r²SCAN+rVV10 run on In2(C2O4)3·6H2O in P2_1/c finished: electrons per atom (filled shells, In 5s) = 0.6, band centre from the valence band top (filled shells, In 5s) = -6.05 eV, electrons per atom (filled shells, In 5p) = 0.8, band centre from the valence band top (filled shells, In 5p) = -4.91 eV, electrons per atom (filled shells, H 1s) = 0.4, band centre from the valence band top (filled shells, H 1s) = -6.78 eV